Computed values

[vdW-DF2] GaInLi2Te4 (I-4), neutral lithium on the indium site, 40-atom cell, from the pure elements (remark: doubtful: it includes the strain energy of another functional's geometry): E_form = 0.34 eV
[PET-OMat-S (machine-learned potential)] GaCr3C2 (P6_3/mmc), neutral carbon vacancy, 48-atom cell, from the pure elements: E_form = 0.36 eV
[DFT-PBEsol] MnZnAsO (P4mm), neutral oxygen vacancy, 32-atom cell, from the pure elements: E_form = 3.33 eV
[OFR2] Au4SrBa3 (Im-3m), neutral strontium vacancy, 32-atom cell, from the pure elements (remark: doubtful: it includes the strain energy of another functional's geometry): E_form = 1.41 eV
[DFT-PBEsol] BiBa2 (I4/mmm), neutral bismuth vacancy, 30-atom cell, Bi-rich: E_form = 3.29 eV
[DFT-HSE06] Sn3Co2La9 (P-3m1), neutral lanthanum vacancy (14-fold site), 28-atom cell, from the pure elements (remark: doubtful: it includes the strain energy of another functional's geometry): E_form = 2.00 eV
[GAM] In5Pt11 (P2/m), neutral platinum vacancy (site 6 of 7), 32-atom cell, Pt-rich (remark: doubtful: it includes the strain energy of another functional's geometry): E_form = 1.65 eV
[PBEsol+D3(BJ)] In4AlP2Sb3 (P1), neutral H interstitial, 30-atom cell, from the pure elements (remark: doubtful: it includes the strain energy of another functional's geometry): E_form = 0.75 eV
[r2SCAN+SOC] Nb2ZrP (Cmcm), neutral phosphorus on the niobium site, 24-atom cell, from the pure elements (remark: doubtful: it includes the strain energy of another functional's geometry): E_form = 0.66 eV
[DFT-r2SCAN] RbAuZnS2 (Cmme), neutral Rb vacancy, 30-atom cell, from the pure elements: E_form = 3.15 eV
[DFT-PBEsol] CoMn2Ba3O9 (R3m), neutral cobalt on the manganese site (site 2 of 2), 30-atom cell, from the pure elements (remark: doubtful): E_form = 2.74 eV
[DFT-r2SCAN] Ni7Ge4 (P-6m2), neutral germanium vacancy (10-fold site), 33-atom cell, Ni-rich: E_form = 0.55 eV
[DFT-HSE06] SnPb2Se2Te (P3m1), neutral selenium on the tellurium site, 24-atom cell, from the pure elements: E_form = -0.22 eV
[DFT-PBEsol] TaMo2RuGe8 (Pm), neutral Ge vacancy (site 6 of 8), 24-atom cell, from the pure elements: E_form = 1.81 eV
[DFT-PBEsol] Co5RuWNb (Pmm2), neutral cobalt vacancy (site 2 of 5), 32-atom cell, from the pure elements: E_form = 2.32 eV
[HSE06+D3(BJ)] TiZrSe3Te (P3m1), neutral tellurium vacancy, 54-atom cell, from the pure elements (remark: doubtful: it includes the strain energy of another functional's geometry): E_form = 2.64 eV
[DFT-HSE06] Zr5HfN6 (P-6m2), neutral zirconium on the hafnium site, 48-atom cell, from the pure elements (remark: doubtful: it includes the strain energy of another functional's geometry): E_form = -0.13 eV
[DFT-PBEsol] AlGa2P3 (P-4m2), neutral aluminum on the gallium site (site 2 of 3), 48-atom cell, from the pure elements: E_form = -0.35 eV
[DFT-PBEsol] Hf2Mo3Si (P63/mmc), neutral Si-on-Hf antisite, 36-atom cell, from the pure elements: E_form = 1.46 eV
[DFT-HSE06] Pt12TaY3 (P4/mmm), neutral platinum vacancy (site 2 of 5), 32-atom cell, from the pure elements (remark: doubtful: it includes the strain energy of another functional's geometry): E_form = 2.27 eV
[TM] H6CdI2C2N2O2 (P-1), neutral iodine vacancy, 30-atom cell, from the pure elements (remark: doubtful: it includes the strain energy of another functional's geometry): E_form = 3.04 eV
[DFT-HSE06] Ni4Zr3Si2 (P31m), neutral nickel on the zirconium site, 27-atom cell, from the pure elements (remark: doubtful: it includes the strain energy of another functional's geometry): E_form = 2.26 eV
[DFT (LDA)] ZnCd4S3Se2 (Cm), neutral cadmium vacancy (site 2 of 4), 30-atom cell, from the pure elements (remark: doubtful: it includes the strain energy of another functional's geometry): E_form = 3.65 eV
[DFT-r2SCAN] La2Pt4Zn3Al (P-4m2), neutral Zn-on-La antisite, 30-atom cell, from the pure elements: E_form = 3.20 eV
[DFT-PBEsol] Sn3HfO8 (Cm), neutral tin vacancy (site 3 of 3), 36-atom cell, from the pure elements: E_form = 11.77 eV
[DFT-HSE06] Al3Ir4Fe (P4/mmm), neutral iron vacancy, 32-atom cell, from the pure elements (remark: doubtful: it includes the strain energy of another functional's geometry): E_form = 1.23 eV
[rVV10] HgCa2I4 (R-3m), neutral calcium on the iodine site (site 1 of 2), 28-atom cell, from the pure elements: E_form = 4.35 eV
[r2SCAN+SOC] La2PdCuGe2 (P-6m2), neutral Pd interstitial, 24-atom cell, from the pure elements: E_form = 0.66 eV
[optB86b-vdW] NbMoSe4, neutral Nb vacancy in a sheet, 36-atom cell, from the pure elements (remark: doubtful: it includes the strain energy of another functional's geometry): E_form = 5.06 eV
[DFT (LDA)] Pt2SnTiS8 (P3m1), neutral native tin interstitial, 36-atom cell, from the pure elements (remark: doubtful: it includes the strain energy of another functional's geometry): E_form = -0.41 eV
[DFT-PBEsol] CaTi2Ga4 (I4/mmm), neutral Ga interstitial, 28-atom cell, from the pure elements: E_form = 2.56 eV
[MACE-MPA-0 (machine-learned potential)] Ti3GaC (Cmmm), neutral Ga vacancy, 30-atom cell, from the pure elements: E_form = 3.23 eV